DFT results

- Sc4HfAg3 (space group P4/mmm), (001) surface, ending in Ag over Sc, Ag and Sc: DFT-r2SCAN WF 4.00 eV